According to transition-state theory on optB88-vdW//r2SCAN+rVV10, the reaction O-H* + Ru(tmm)(CO)3 → O-Ru(CO)3(tmm·H)* (Ru(tmm)(CO)3 = tricarbonyl(trimethylenemethane)ruthenium) on (0001) surface of β-Si3N4 with 6.0 OH and 6.0 NH groups per square nanometre (1.50 nm² supercell, gas pressure 10 Pa) (remark: r2SCAN+rVV10 missed its lab check on sticking probabilities; a lower path may exist; the slab has a lower form) has an Arrhenius activation energy of the surface reaction starting from the adsorbed state at 250 °C of 1.27 eV, a log10 of the first-order rate constant for reaction of the adsorbed species, in s⁻¹, at 250 °C of 0.3, a log10 of the reverse rate constant in s⁻¹ at 250 °C of 1.2 and a log₁₀ of the forward reaction rate per surface site (s⁻¹) at 250 °C, back reaction ignored of -7.1.
At the LC-ωPBE-D3(BJ)/SMD//B3LYP-D4 level, the aqueous oxidation of the Ge-Si bond of Ge(SiH3)(OH)2-SiH3 (a cluster model of SiGe) by HO2⁻ (3 further explicit waters, etchant at 1 mol/L, multistep oxidation) (remark: this method missed its lab check) shows a ΔG of the reactant complex vs. separated reactants (25 °C) of 24.5 kJ mol⁻¹, a G_rel of the 1st intermediate (adduct, T = 25 °C, referenced to separated reactants) of 13.1 kJ mol⁻¹, a Gibbs energy of the second transition state relative to the separated reactants (Si-O forms and Ge-O breaks, 25 °C) of 27.6 kJ/mol, a Gibbs energy of the second intermediate relative to the separated reactants (with the bond whole, 25 °C) of 13.5 kJ/mol, a G(TS3, Ge-Si breaking) − ΣG(isolated reactants) at 25 °C of 41.5 kJ mol⁻¹ and a Gibbs energy of the third intermediate relative to the separated reactants (with the bond broken and nothing in its place, 25 °C) of 17.9 kJ/mol.
According to r2SCAN+rVV10, Al adatom on a free-standing 1T-PtSe2 monolayer containing a single top-layer Se vacancy (adatom binding site reached from the lower side) (remark: this method missed its lab check) has a height relative to the layer mid-plane (negative below) of -2.17 Å.
At the r2SCAN level, H at an interstitial site in amorphous InGaZnO4 formed by cooling at 270 K/ps (charge: +1, species: hydroxyl, metal neighbors of O: Ga 1.89 Å, In 2.27 Å, Ga 2.31 Å, H to next O: 1.67 Å) (remark: a learned potential made the glass; this method's wavenumbers just missed their lab check) shows a harmonic wavenumber of the O–H stretching mode of 2969 cm-1, an oxygen–hydrogen bond length of 1.002 Å and a q_Bader(H) of 0.63 e.
According to LAK on r2SCAN geometries, an O atom (bonded to 2 In and 2 Ga at 2.03 to 2.21 Å) in amorphous ternary oxide containing indium and gallium in a mole ratio of 2 to 1 (sample 2, generated by quenching, no defect introduced) (remark: such values missed their lab check; a learned potential made the glass; the sign means little, as η is near 1) has a nuclear quadrupole coupling constant C_Q of ¹⁷O of -2.80 MHz.
At the optB88-vdW//rev-vdW-DF2 level, the surface reaction SiH2Cl2(ads) → SiHCl2(ads) + H(ads) on CoSi(100) (Co/Si termination, Co precoverage 20.5 nm⁻²) (1.17 nm² surface supercell) (remark: the same calculation in rev-vdW-DF2 missed its lab check on clean surfaces' barriers; the saddle is mainly another motion than the bond's breaking; it binds differently on the clean surface; further bonds break past the saddle) shows an E_TS(covered) − E_TS(clean), both relative to the gas phase of 0.63 eV.
At the ωB97M-V//ωB97X-D3(BJ) level, the gas-phase dissociative ionization e⁻ + i-C4H10 → iPr + CH3⁺ + 2 e⁻ (parent molecule: isobutane) shows a thermochemical threshold at 0 K of 13.42 eV.
At the DD-r2SCAN level, Os on Mg's site in MgO (Fm-3m) (in its lowest form at each charge) (remark: the supercell may bias an open shell's anisotropy; not checked against measurements) shows a lowest principal value of the force dipole tensor at defect charge q = +1, Fermi level at the top of the valence band (positive when it dilates the crystal) of 2.4 eV, a middle eigenvalue of the elastic dipole tensor, charge state +1, E_F at the valence band maximum (positive for lattice expansion) of 2.4 eV and a maximum principal elastic dipole, charge +1, E_F − E_VBM = 0 (positive for expansion) of 4.0 eV.
At the transition-state theory on PBEsol with r2SCAN+rVV10's prefactor level, stepped Cu(100) with a single Cu adatom and a close-packed step having Mg at every second edge position (remark: the same calculation in r2SCAN+rVV10 missed its lab check on barriers; the adatom is metastable, as it's lower once it enters or rearranges the surface; the added element's arrangement is assumed) shows a downhill hop rate across the step edge, per path, 25 °C of 4.4 s⁻¹, a downhill hop rate across the step edge, per path, 100 °C of 1400 s⁻¹, a downhill hop rate across the step edge, per path, 250 °C of 1.1e+06 s⁻¹ and a downhill hop rate across the step edge, per path, 400 °C of 4.1e+07 s⁻¹.
At the HSE06 + Boltzmann transport with a constant mean free path level, YCuIn (P-62m, #189) (crystal structure from r2SCAN) (remark: not checked against measurements) shows a Δρ_⊥/ρ_0 (orbital, averaged over three axes, Bλ = 100 T·nm) of 1.3 %, a Δρ_⊥/ρ_0 (orbital, averaged over three axes, Bλ = 1000 T·nm) of 36 %, an ordinary (orbital) longitudinal magnetoresistance averaged over three axes at a field–mean-free-path product of 100 T nm of 0.67 % and an ordinary (orbital) longitudinal magnetoresistance averaged over three axes at a field–mean-free-path product of 1000 T nm of 15 %.
According to RPBE//rev-vdW-DF2, SiH4(ads) → SiH3(ads) + H(ads) on Si-terminated PtSi(011) (axes b < a < c) has a transition-state level on the energy profile, with the gas-phase reactant as zero of 0.65 eV.
According to HSE06 on r2SCAN geometries, an In atom (neighbours O at 2.05, 2.11, 2.15, 2.18 and 2.40 Å; nearest metal In at 2.99 Å; 2.79 Å from the defect) at an O vacancy holding two H (charge +1; as two H on metals; the missing O was bonded to 2 In and 1 Ga; nearest metals Ga at 1.7 Å, In at 2.1 Å, Zn at 3.1 Å, In at 3.3 Å and Zn at 3.3 Å) in In-Ga-Zn oxide (amorphous, 5:1:6 metal atomic ratio) (remark: a learned potential made the glass; the structure isn't a minimum in HSE06; this form is never the stable one in HSE06) has a s contribution to the local spin moment in the PAW sphere of -0.002 electrons, a spin-up minus spin-down p occupancy of the atom's PAW sphere of -0.003 electrons and a local d spin magnetization in the PAW sphere of 0.000 electrons.
At the r2SCAN+rVV10 level, wz-AlN:Sr,Si with 12.5% Sr and 12.5% Si as percentages of all cation sites (zero pressure, one Al36Sr6Si6N48 SQS) shows a mass density ρ of 3.599 g/cc, an effective IR-active phonon frequency for E ⊥ c of 579 cm-1 and a c-axis effective polar phonon wavenumber of 556 cm-1.
At the r2SCAN+rVV10 level, a free-standing α-Al2O3(10-10) thin film (corundum, R-3c, 8 cation layers) (Miller indices referred to a 4.8 × 4.8 × 13.0 Å cell, clean surface) (remark: not checked against measurements) shows an average bond length d_avg of surface O coordinated to 2 metal atoms of 1.76 Å, a ⟨q_Bader⟩ of surface O_2c of -1.63 e, an average bond length d_avg of surface O coordinated to 3 metal atoms of 1.87 Å and a ⟨q_Bader⟩ of surface O_3c of -1.66 e.
At the r2SCAN+rVV10//rev-vdW-DF2 level, CHCHCH* → C2H2* + CH* on Ni/Si-terminated NiSi(111) with 13.0 Si/nm² preadsorbed (1.16 nm² surface supercell) (remark: not checked against measurements) shows a reaction energy relative to isolated adsorbed species, without coadsorbate interactions of 0.12 eV.
According to harmonic transition-state theory on r2SCAN+rVV10//rev-vdW-DF2, the reaction RhH(PF3)4* → RhH(PF3)3* + PF3* on Si-terminated MnP-type RhSi(011) (axes b < a < c) precovered with 5.1 I per nm² (1.58 nm² surface supercell) (remark: the same calculation in rev-vdW-DF2 missed its lab check on clean surfaces' barriers; the layer rearranges into a higher form than its reference, and a lower one may exist; the search may have missed a lower arrangement of the layer; may be too fast, as any rise to the separated fragments isn't counted) has a lg(k_fwd/s⁻¹) at 200 °C of 2.6, a lg(k_fwd/s⁻¹) at 300 °C of 4.3, a lg(k_fwd/s⁻¹) at 400 °C of 5.6 and a log10 γ (reaction probability per gas-phase collision with the surface, no blocking by the layer, 300 °C) of -9.3.
At the LAK on r2SCAN geometries level, a Ga atom (neighbours O at 1.81, 1.83, 1.85 and 1.86 Å; nearest metal Zn at 3.05 Å; 4.11 Å from the defect) at an O vacancy (charge +1; the missing O was bonded to 2 Ga and 1 Zn; nearest metals Ga at 1.9 Å, Zn at 2.2 Å, Ga at 2.9 Å, Ga at 3.0 Å and Ga at 3.6 Å) in amorphous ternary oxide containing gallium and zinc in a mole ratio of 1 to 1 (remark: not checked against measurements; a learned potential made the glass; the isotropic part lacks core polarization; this form is never the stable one in HSE06) shows an isotropic hyperfine coupling a_iso of gallium-69 of -28.1 MHz, a smallest-magnitude principal value of the ⁶⁹Ga hyperfine tensor of -27.0 MHz, a ⁶⁹Ga hyperfine tensor eigenvalue of second-largest magnitude of -28.5 MHz and a ⁶⁹Ga hyperfine tensor eigenvalue of greatest magnitude of -28.7 MHz.
At the rev-vdW-DF2 level, the reaction CCHCHCHC* → CHCHC* + CHC* on Al-terminated γ-TiAl(110) (remark: a much lower path may exist) shows a carbon–carbon distance in the transition structure (bond being broken) of 2.06 Å, a transition-state imaginary-mode wavenumber with immobile slab atoms, sign dropped of 295 cm-1, a net Bader charge of the adsorbate at the transition state of -4.59 e and a ΔZPE‡ (forward) of -0.09 eV.
According to r2SCAN+rVV10, the reaction Si-O + HF → Si-F + H-O of one molecule with one Si-O bond in amorphous SiOₓ with x = 1.75 (modelled as Si40O70) (at one 1.63 Å bond picked for a low transition state, with the attacked Si bonded to 4 O, and the leaving O to 2 Si at an angle of 119° to the bond, at the transition state) (remark: the glass is a bond-switching model; the attacked bond doesn't fully break) has a Bader effective charge of the Si being attacked of 3.26 e, a net Bader charge on the departing O of -1.57 e, an atoms-in-molecules (AIM) net charge of the molecule's fluorine of -0.80 e and a net atomic charge of the transferred H from Bader analysis of 0.70 e.
At the HSE06-D3(BJ)//r2SCAN+rVV10 level, the reaction In* + 3 F* + 3 H(Me2amd)(g) → In vacancy + In(Me2amd)3(g) + 3 HF(g) (Me2amd = N,N'-dimethylacetamidinate) at a top In atom (originally bonded to 3 O and 3 F) on fluorine-terminated bixbyite-type In2O3(111) with a F surface density of 3.4 nm⁻² (surface unit cell of 1.78 nm²) (remark: r2SCAN+rVV10 missed its lab check on which materials etch) shows a ΔE_overall per atom removed of 5.45 eV.
At the r2SCAN + Boltzmann transport with a constant mean free path level, SrAu3Ge (P4/nmm, #129) (crystal structure from r2SCAN) (remark: not checked against measurements) shows a Δρ_⊥/ρ_0 (orbital, averaged over three axes, Bλ = 100 T·nm) of 2.2 %, a Δρ_⊥/ρ_0 (orbital, averaged over three axes, Bλ = 1000 T·nm) of 54 %, an ordinary (orbital) longitudinal magnetoresistance averaged over three axes at a field–mean-free-path product of 100 T nm of 1.0 % and an ordinary (orbital) longitudinal magnetoresistance averaged over three axes at a field–mean-free-path product of 1000 T nm of 22 %.
According to transition-state theory on CCSD(T)//PBE0-D3(BJ), the gas-phase reaction AlH3 + H2S → AlH2(SH) + H2 (remark: not checked against measurements; the barrier from the reactants' complex may be much higher) has a decadic logarithm of the rate per molecule (s⁻¹) at T = 200 °C with 100 Pa of the co-reactant of 2.6, a decadic logarithm of the rate per molecule (s⁻¹) at T = 300 °C with 100 Pa of the co-reactant of 2.8 and a decadic logarithm of the rate per molecule (s⁻¹) at T = 400 °C with 100 Pa of the co-reactant of 3.0.
At the RPBE at r2SCAN's lattice level, N on O's site next to interstitial H in HfO2 (Pca21) (charge -2, at a 4-fold site of O, C1 symmetry, local vibrational mode: the 2nd highest of 3) shows a harmonic frequency ω of 1250 cm-1.
At the PBEsol level, a rutile TiO2/GeO2 (001) superlattice (alternating 2 and 1 cation planes, zero stress) (remark: not checked against measurements) shows a ΔE relative to 0.667 TiO2 (rutile) + 0.333 GeO2 (rutile) of 69.9 meV per formula unit.